Calculated properties

At the rev-vdW-DF2 level, the band of the antisymmetric N-H stretch of NH2 bonded to two Mo (2 modes per cell) at the reacting site after the step N2H4 → NH2* + NH2* (N2H4 dissociates at its N-N bond) on bare Mo(110) (1.1 nm² cell) (remark: the product may have lower forms) shows an average length of the stretching bonds of 1.026 Å. According to DFT-PBEsol, the band of the antisymmetric C-H stretch of CH3 bonded to Si (4 modes per cell) at the reacting site after the step O-H* + SiMe3(NC4H8) → O-SiMe2(NC4H8)* + CH4 on (101)-oriented alpha-cristobalite SiO2 with 4.9 Q3 Si-OH surface sites per nm² (cell area 1.6 nm²) (remark: the product may have lower forms) has an average length of the stretching bonds of 1.104 Å. At the DFT-PBEsol level, the band of the Si-B stretch of BH bonded to B and Si (mixed with the motion of the slab's own bonds; one mode per cell) at the reacting site after the step Si-H* + B2H6 → Si-B2H5* + H2 on Si(100)-(2×1):H with one H bonded to each Si of every dimer (cell area 1.2 nm²) (remark: the product may have lower forms) shows an average length of the stretching bonds of 2.015 Å. According to r²SCAN+rVV10, the band of the antisymmetric Mo-C stretch of C bonded to Mo and O (3 modes per cell) at the reacting site after the step Mo(CO)6 → Mo(CO)5* + CO* on Al(111) with no preadsorbed species (cell area 1.1 nm²) (remark: the product may have lower forms) has an average length of the stretching bonds of 2.050 Å and an axial component of the bond's Cartesian interatomic force constant of 4.5 eV/Å². According to rev-vdW-DF2, the band of the antisymmetric Ru-O stretch of O bonded to four Ru (the lower in wavenumber of 2 such; one mode per cell) at the reacting site after the step RuCp2 → Ru(C5H5)* + C5H5* on Ru(0001)-(2×2)-O (hcp hollow, 1/4 ML) (cell area 1.0 nm²) (remark: another conformer than in r2SCAN+rVV10; the product may have lower forms) has an average length of the stretching bonds of 2.061 Å. According to rev-vdW-DF2, the band of the symmetric Zn-F stretch of F bonded to three Zn (6 modes per cell) on fluorinated wurtzite ZnO(0001), with 5.6 bridging F per nm² (1.1 nm² cell) (remark: the slab has an unscreened polarization field) has an average length of the stretching bonds of 2.122 Å. At the rev-vdW-DF2 level, the band of the Hf-O stretch of OH bonded to Hf (one mode per cell) at the reacting site before the step O-H* + SiCl4 → O-SiCl3* + HCl on HfO2(-111) (monoclinic, hydroxylated, terminal OH 2.3/nm², bridging OH 2.3/nm²) (cell area 1.3 nm²) shows an average length of the stretching bonds of 2.050 Å. At the r²SCAN+rVV10 level, the band of the antisymmetric Hf-N stretch of N bonded to two C and Hf (mixed with the rock of CH3 bonded to N; symmetric N-C stretch of CH3 bonded to N; 2 modes per cell) at the reacting site after the step Ge-H* + Hf(NMe2)4 → Ge-Hf(NMe2)3* + HNMe2 on Ge(100)-(2×1):H with one H bonded to each Ge of every dimer (cell area 1.3 nm²) (remark: the product may have lower forms) shows an average length of the stretching bonds of 2.003 Å, an axial component of the bond's Cartesian interatomic force constant of 20.5 eV/Å² and a proportion of the band due to the named motion of 47 %. According to r²SCAN+rVV10, the band of the O-H stretch of OH bonded to two Al (one mode per cell) at the reacting site after the step O-SiMe3* + TiCl4 → O-TiCl3* + SiMe3Cl (earlier: SiMe3(NMe2) binds at O-H and loses NMe2 as HNMe2) on hydroxylated α-Al2O3(0001) (15.3 bridging OH/nm²) (cell area 1.4 nm²) (remark: the product may have lower forms) has an average length of the stretching bonds of 0.959 Å and an axial component of the bond's Cartesian interatomic force constant of 50.5 eV/Å². At the DFT-PBEsol level, the band of the symmetric Mo-O stretch of O bonded to Ir and Mo (one mode per cell) at the reacting site after the step MoO2Cl2 → MoO2Cl* + Cl* on Ir(111) with no preadsorbed species (cell area 1.0 nm²) (remark: the product may have lower forms) shows an average length of the stretching bonds of 1.773 Å. At the DFT-PBEsol level, the band of the antisymmetric C-H stretch of CH3 bonded to two Zn (the lower in wavenumber of 2 such; one mode per cell) at the reacting site after the step AlMe2* → AlMe* + Me* (earlier: AlMe3 monomer dissociates at its bond to Me) on clean a-InGaZnO4 (cell area 1.2 nm²) (remark: one small patch, and a learned potential made the glass; the product may have lower forms) shows an average length of the stretching bonds of 1.109 Å. At the rev-vdW-DF2 level, the band of the antisymmetric Ti-O stretch of OH bonded to three Ti (2 modes per cell) at the reacting site before the step O-H* + SiMe3(NMe2) → O-SiMe3* + HNMe2 on TiN(111) with a full layer of O on the sites of the next N layer and H on one O in three (cell area 0.9 nm²) (remark: an idealized termination) shows an average length of the stretching bonds of 2.133 Å. According to r²SCAN+rVV10, the band of the Si-N stretch of NH2 bonded to Si (mixed with the motion of the slab's own bonds; 2 modes per cell) at the reacting site after the step N-H* + Ru(EtCp)(dmpd) → N-Ru(EtCp)* + Hdmpd (dmpd = 2,4-dimethylpentadienyl) on β-Si3N4(0001) covered with NH2 (6.0 nm⁻²) and NH (6.0 nm⁻²) (cell area 1.5 nm²) (remark: the product may have lower forms) has an average length of the stretching bonds of 1.716 Å, an axial component of the bond's Cartesian interatomic force constant of 21.2 eV/Å² and a proportion of the band due to the named motion of 78 %. At the rev-vdW-DF2 level, the band of the symmetric N-C stretch of CH3 bonded to N (mixed with the rock of CH3 bonded to N; one mode per cell) at the reacting site after the step SiMe3(NMe2) → SiMe3* + NMe2* on bare GaN(10-10) (cell area 1.0 nm²) (remark: the product may have lower forms) shows an average length of the stretching bonds of 1.451 Å. According to r²SCAN+rVV10, the band of the O-H stretch of weakly hydrogen-bonded OH bonded to three La (the lower in wavenumber of 2 such; one mode per cell) at the reacting site before the step O-H* + HfCl4 → O-HfCl3* + HCl on hydroxylated hexagonal La2O3(0001) with 10.0 × 10¹⁴ OH per cm² (cell area 1.2 nm²) (remark: one of several forms of this termination) has an average length of the stretching bonds of 0.966 Å, an axial component of the bond's Cartesian interatomic force constant of 47.5 eV/Å² and a d(H···O) of 2.22 Å.